Computed values

DFT (r2SCAN) run on Sc8Ge2N2Se3S (space group C2/m) finished: mean Ge-site bond distance (CN = 6) = 2.590 Å